Computed values

| Formula | Symmetry | Functional | Result |
|---|---|---|---|
| HfCuGa | P6₃/mmc | r2SCAN meta-GGA | imaginary part of the interband dielectric function at 3 eV 11; imaginary part of the interband dielectric function at 5 eV 12 |
| Co₃Pd₄ | C2/m | r2SCAN meta-GGA | shear modulus G 63.3 GPa; modulus of elasticity 169 GPa; Poisson coefficient 0.34; ρ 10.6 g/cc; bulk modulus under hydrostatic loading 174 GPa; universal anisotropy factor AU 1.5 |
| Cs2CrSe2S | C2/c | r2SCAN+rVV10 | formation energy from the elements -1.11 eV/atom |
| Ag₂CoV₂Se₆ | C2/m | r2SCAN meta-GGA | net spin moment 0.27 μB/atom |
| Bi₂₅FeO₃₉ | P1 | r2SCAN+U | electron band mass 0.88 m_0 |
| NaSm₃Ti₂Sb₂O₁₄ | C2/m | r2SCAN shifted to the HSE06 gap | long-wavelength refractive index 2.04; high-frequency dielectric constant 4.16; n at 589 nm 2.09; birefringence in the long-wavelength limit 0.063; birefringence at 589 nm 0.071; Vd 29 |
| MnF₆ | P1̄ | HSE06 hybrid DFT | theoretical Eg (direct) 2.15 eV |
| La3Mg2Ge4 | C2/m | r2SCAN meta-GGA | shear modulus G 40.4 GPa; modulus of elasticity 100 GPa; Poisson coefficient 0.24; ρ 5.68 g/cc; bulk modulus under hydrostatic loading 62.8 GPa; universal anisotropy factor AU 0.52 |